Computed values

formula & case & theory & remark & result \\
\hline
bare W(110) & reaction Mo(NtBu)2(NMe2)2 → Mo(NtBu)2(NMe2)* + NMe2* (Mo(NtBu)2(NMe2)2 = bis(tert-butylimido)bis(dimethylamido)molybdenum) at a full inhibitor layer of butanethiol (bound by BuSH → C4H9* + S* + ½ H2; 2.7 per nm²), less one molecule per cell,, 1.48 nm² cell & r²SCAN+rVV10 & not checked against measurements & transition-state energy relative to the separated reactants -0.56 eV; activation barrier from the adsorbed state 0.52 eV; ΔE$_{TS}$, inhibited minus uninhibited surface, each at its best site 4.88 eV; reaction energy with the products still adsorbed, referenced to the separated reactants -0.69 eV \\
amorphous SiO2 with 4.1 OH per nm² & reaction [C2H3O2]* + Ru(PhEt)(Et-chd) → [C2H3O2]Ru(PhEt)* + Et-chd (Ru(PhEt)(Et-chd) = (1-ethyl-1,4-cyclohexadiene)(ethylbenzene)ruthenium) at a full inhibitor layer of acetic acid (bound by AcOH + OH* → C2H3O2* + H2O; 3.4 per nm²), less one molecule per cell,, 1.45 nm² cell & optB88-vdW//r²SCAN+rVV10 & not checked against measurements; from a constrained structure, not a true saddle; one patch of a glass that a learned potential made; the products lie above the transition state; the slab has a lower form & transition-state energy relative to the separated reactants 1.26 eV \\